Simulation summary

| crystal | functional | shortest bond from adsorbate Ta to surface N [Å] | shortest bond from adsorbate Ta to surface Ta [Å] | shortest bond from adsorbate N to surface Ta [Å] | Ta-Cl bond length within the adsorbate [Å] | Ta-N bond length within the adsorbate [Å] | longest N-H bond length within the adsorbate [Å] |
|---|---|---|---|---|---|---|---|
| Ta(NH2)Cl adsorbed on N-terminated ε-TaN(10-11) | rev-vdW-DF2 | 1.98 | 2.79 | 2.17 | 2.33 | 2.16 | 1.03 |